- the reaction AlCpI2* → AlI2* + (Cp)* on Al-terminated Al3Ta(110): optB88-vdW//rev-vdW-DF2 (remark: the same calculation in rev-vdW-DF2 missed its lab check) activation barrier from the adsorbed reactant 0.46 eV, energy of the transition state relative to the gas-phase reactant -2.13 eV
- surface reaction SiF_ads → F_ads + Si_ads on the mixed Ni–Si termination of NiSi(111): optB88-vdW//rev-vdW-DF2 (remark: not checked against measurements) reaction energy (each species adsorbed separately) -0.40 eV
- the gas-phase dissociative ionization e⁻ + tBuCHO → (CH3)2CCHO + CH3⁺ + 2 e⁻, parent molecule: 2,2-dimethylpropanal: B2GP-PLYP-D3(BJ)//ωB97X-D3(BJ) (remark: this method's mean absolute error is over its lab check's limit) thermochemical threshold energy at 0 K 12.88 eV
- amorphous TiO<sub>2</sub> surface with an OH density of 4.1 nm⁻², reaction O-H* + HfCl4 → O-HfCl3* + HCl at a full inhibitor layer of butylphosphonic acid (bound by BuPO3H2 + OH* → PC4H10O3* + H2O; 3.4 per nm²), A = 1.46 nm², P = 10 Pa: transition-state theory on optB88-vdW//r2SCAN+rVV10 (remark: not checked against measurements; a surface atom is drawn up, over an unknown barrier; from a constrained structure, not a true saddle; one patch of a glass that a learned potential made; with estimated vibrations) log10 of the rate constant of the reaction from the adsorbed state in s⁻¹ (250 °C) -17.6